Q: What does r2SCAN+rVV10 give for LiBI4 in I-4?
A: The low-frequency dielectric constant is 5.

Q: What does r2SCAN give for matlockite (lead chlorofluoride) in P4/nmm?
A: The low-frequency dielectric constant is 45.

Task: estimate the r2SCAN result for Li3(N3)Cl2 in C2/m.
Answer: low-frequency dielectric constant 12

Task: estimate the r2SCAN result for gold(III) phosphate in C2/c.
Answer: low-frequency dielectric constant 6

Q: What does r2SCAN give for BiScO2S in P3m1?
A: The low-frequency dielectric constant is 35.

Task: estimate the r2SCAN+rVV10 result for Tl3InCl4 in Pmmn.
Answer: low-frequency dielectric constant 31

Task: estimate the r2SCAN+rVV10 result for thallium lead trichloride in Cmcm.
Answer: low-frequency dielectric constant 19

Q: What does r2SCAN+rVV10 give for tetragonal bismuth oxide bromide?
A: The low-frequency dielectric constant is 44.

Task: estimate the r2SCAN+rVV10 result for Sr3As10P4 in P21/c.
Answer: low-frequency dielectric constant 16

Task: estimate the r2SCAN result for monoclinic GaAlO3 in C2/m.
Answer: low-frequency dielectric constant 10

Task: estimate the r2SCAN+rVV10 result for BiHg4Se2Cl5 in P21/c.
Answer: low-frequency dielectric constant 15

Task: estimate the r2SCAN+rVV10 result for Sn2SeBr2 in R-3m.
Answer: low-frequency dielectric constant 204

Q: What does PBEsol give for LiHg2InTe4 in I-42m?
A: The low-frequency dielectric constant is 16.

Q: What does r2SCAN+rVV10 give for Cu2TeS3 in Cc?
A: The low-frequency dielectric constant is 16.

Task: estimate the r2SCAN result for Cs2Mg3W4O16 in I-42d.
Answer: low-frequency dielectric constant 6

Task: estimate the r2SCAN+rVV10 result for PtGa2Se4 in I4/m.
Answer: low-frequency dielectric constant 11

Task: estimate the r2SCAN result for LuInF6 in Fm-3m.
Answer: low-frequency dielectric constant 6

Task: estimate the r2SCAN result for TlRaLaF6 in I4mm.
Answer: low-frequency dielectric constant 11

Task: estimate the r2SCAN+rVV10 result for B2O3 in C2.
Answer: low-frequency dielectric constant 4
As measured, B2O3 (amorphous) has a static permittivity of 3.2 (trace sodium oxide impurity).

Task: estimate the r2SCAN result for sodium bismuth sulfide in R-3m.
Answer: low-frequency dielectric constant 50

Q: What does r2SCAN give for NaLi3SiO4 in I41/a?
A: The low-frequency dielectric constant is 8.

Q: What does r2SCAN+rVV10 give for nickel ditelluride in C2/c?
A: The low-frequency dielectric constant is 24.

Q: What does r2SCAN give for In6WO12 in R-3?
A: The low-frequency dielectric constant is 36.

Q: What does r2SCAN give for Lu2TeS2 in Immm?
A: The low-frequency dielectric constant is 14.

Q: What does r2SCAN give for ScTiTaO6 in C2/m?
A: The low-frequency dielectric constant is 52.

Task: estimate the r2SCAN+rVV10 result for potassium aurate in Pmmm.
Answer: low-frequency dielectric constant 8

Task: estimate the r2SCAN result for KBH4 in P63mc.
Answer: low-frequency dielectric constant 4

Q: What does r2SCAN give for K2NaGaP2 in Ibam?
A: The low-frequency dielectric constant is 11.

Task: estimate the r2SCAN+rVV10 result for LiTlTe2 in I-42d.
Answer: low-frequency dielectric constant 14

Q: What does r2SCAN give for ZnAl2Se4 in Fd-3m?
A: The low-frequency dielectric constant is 12.

Task: estimate the r2SCAN result for TlInS2-III in P63/mmc.
Answer: low-frequency dielectric constant 38
When TlInS2 (C2/c) is measured, the static permittivity is 16 (single crystal, along c, approximate, weakly dependent on temperature and frequency).

Task: estimate the r2SCAN result for TlLuW2O8 in P-3m1.
Answer: low-frequency dielectric constant 11